Simulation summary

When Gd<sub>3</sub>TlB<sub>4</sub> [P-6m2, #187] is calculated with r²SCAN, the G is 61.3 GPa and the E is 153 GPa. We ran r²SCAN on RbPbLu4Te4 [R-3m] and found that its G is 27 GPa and its E is 67 GPa. We ran r2SCAN+rVV10 on RbW<sub>3</sub>Te<sub>3</sub> [P6<sub>3</sub>/m, #176] (no spin) and found that its G is 21.9 GPa and its E is 54.5 GPa. When GdBO3 [P21/m] is calculated with r²SCAN, the G is 37 GPa and the E is 101 GPa.